compound & space group & system & expt. & functional & remark & result \\
\hline
In2GaP2Sb & Cm & - & - & LDA & doubtful: it includes the strain energy of another functional's geometry & formation energy -0.17 eV/atom \\
Ga & Cmcm & (110) surface, 15.7 Å thick film & Ga (Cmce): mean surface energy 0.77 J/m² (293 K) & LDA & doubtful: it includes the strain energy of another functional's geometry & surface energy 0.62 J/m2 \\